When a neutral Pt-on-Al antisite (site 2 of 2) in TaPt12Al3 in P4/mmm (32-atom cell, from the pure elements) is calculated with PET-OMat-S (machine-learned potential), the formation energy is 2.81 eV.

We ran hybrid DFT (HSE06) on a neutral missing selenium atom (next to 3 K, 1 Sr and 2 Th) in ThSrK2Se4 in P2/m (32-atom cell, chemical potentials of the pure elements) and found that its formation energy is 4.96 eV.

We ran DFT-PBEsol on a neutral missing barium atom in TiScBa2O6 in Fm-3m (30-atom cell, chemical potentials of the pure elements) and found that its formation energy is 9.31 eV.

When a neutral native sulfur interstitial in Ge6SSe3Te2 in P1 (36-atom cell, chemical potentials of the pure elements) is calculated with MACE-MPA-0 (machine-learned potential), the formation energy is 0.99 eV.

We ran DFT (r2SCAN) on a neutral missing aluminum atom in Heusler AlCo2Nb in Fm-3m (32-atom cell, chemical potentials of the pure elements) and found that its formation energy is 4.44 eV.

We ran DFT (LDA) on a neutral Sc vacancy (next to 5 Ga and 2 Ge) in Sc4Ga3Ge in Pmm2 (32-atom cell, from the pure elements) (remark: doubtful: it includes the strain energy of another functional's geometry) and found that its formation energy is 3.33 eV.

We ran SevenNet-l3i5 (machine-learned potential) on a neutral Hf vacancy in Cs2Ag2HfSe4 in C222 (36-atom cell, from the pure elements) and found that its formation energy is 5.79 eV.

When a neutral missing palladium atom in Ag3Pd4Te in I4/mmm (32-atom cell, chemical potentials of the pure elements) is calculated with hybrid DFT (HSE06) (remark: doubtful: it includes the strain energy of another functional's geometry), the formation energy is 0.74 eV.